Computed values

Formula & Space group & System & Method & Calculated smallest direct gap [eV] \\
\hline
orthorhombic barium silver tin sulfide BaAg$_{2}$SnS$_{4}$ & I222 & uniaxial strain ∥ [010]: -1.2% & TASK & 1.876 \\
rhombohedral Al$_{7}$P$_{4}$As$_{2}$Sb & R3m & - & r²SCAN & 1.158 \\
Cs4BeSb2 & R-3m & - & HSE & 1.799 \\
cubic barium hafnium oxide Ba$_{6}$HfO$_{8}$ & Fm$\bar{3}$m & - & r²SCAN & 2.818 \\